{"compound": "elemental ruthenium", "space_group": "P63/mmc, No. 194", "system": "unsupported (10-10) film with a thickness of 0.47 nm, made, 4-atomic-layer slab, Ru-terminated on both sides with an unrelaxed first interlayer spacing of 0.78 Å", "method": "PBEsol + non-self-consistent spin-orbit coupling on rescaled r²SCAN geometries", "Fermi-level DOS per atom [states/(eV atom)]": 1.39}